{"compound": "zircon-type TaBO4", "method": "r²SCAN", "Fröhlich α_e": 3.81, "Fröhlich coupling constant for holes": 2.40, "binding energy of the large hole polaron [meV]": 237.7, "Fröhlich polaron mass for holes [mₑ]": 3.257, "electronic dielectric constant used for the polaron calculation": 4.78, "total (electronic + ionic) dielectric constant used for polaron modeling": 14.3}
{"compound": "Tl2TiO5", "space_group": "Pnma", "method": "r²SCAN+rVV10", "Fröhlich α_e": 0.93, "electron Fröhlich polaron binding energy E_pol [meV]": 59.8, "phonon-renormalised electron mass (Fröhlich polaron) [mₑ]": 0.302, "total (electronic + ionic) dielectric constant used for polaron modeling": 30.8, "average LO phonon energy [meV]": 63}